First-principles data

crystal  space group  functional  result
Sr2La2MgMnO8  C2/m  r2SCAN+U  Pugh's ratio B/G 1.67; P-wave velocity VP 6.55 km s⁻¹; transverse acoustic velocity 3.78 km s⁻¹; average sound velocity 4.20 km s⁻¹; characteristic Debye temperature Θ 528 K; minimum lattice contribution to the thermal conductivity 1.4 W/(m K)
Cs4RbAg3F12  I4/mmm, No. 139  DFT-r2SCAN  formation energy per atom -2.20 eV per atom
luzonite-type In0.25Ga0.75N  -  r2SCAN + spin-orbit coupling  spin-orbit splitting energy Δ0 of the valence band 0.023 eV; hole-band spin splitting 0.00 meV; spin-splitting energy ΔE (CB) 0.00 meV
Ru2ZnSi  Cmcm, No. 63  DFT-r2SCAN  interband part of Im ε(ω) at a photon energy of 3 eV 12; interband part of Im ε(ω) at a photon energy of 5 eV 8.3
PSeBr  P2_1/c, No. 14  r2SCAN+rVV10  convex hull distance ΔE_hull 17 meV per atom; cohesive energy per atom 2.77 eV per atom; mass density 3.81 g/cm^3
Pd7Ge2Sb  I4/mmm, No. 139  DFT-r2SCAN  cell volume per atom 16.3 Å^3/atom
TiCr2Pt9  P4/mmm, No. 123  DFT-r2SCAN  single-crystal elastic constant C11 349 GPa; single-crystal elastic constant C12 193 GPa; single-crystal elastic constant C13 189 GPa; single-crystal elastic constant C33 348 GPa; single-crystal elastic constant C44 112 GPa; single-crystal elastic constant C66 119 GPa
La3RhBi  Cmcm  r2SCAN+rVV10  total spin magnetization with SOC 0.55 μB per formula unit